compound	case	functional	remark	harmonic frequency ω [cm-1]	harmonic band position after H → D exchange [cm-1]
otherwise H-covered Si(110)	band of the bend of SiH bonded to two Cl and Si (the higher in wavenumber of 2 such; one mode per cell) at the reacting site after the step SiHCl3(g) → SiHCl2* + Cl* (at two bonded surface atoms (bare Si and bare Si)), 1.3 nm² cell	r2SCAN+rVV10	the product may have lower forms	804	589